Calculated properties

C2H2N6O4 (P21/c), at 2 GPa by HSE06+D3(BJ) (remark: without LO-TO splitting) => ω_max(Γ) 3231 cm-1